Calculations on perovskite-structured KNbO₃ ((110) film at +2% biaxial strain, space group Cm) with r2SCAN+rVV10 (remark: not checked against measurements; functionals give different space groups; one mode may be slightly unstable) yield an effective coordination number of Nb of 5, a largest displacement of Nb from its ideal site of 0.22 Å and a largest displacement of O from its ideal site of 0.03 Å.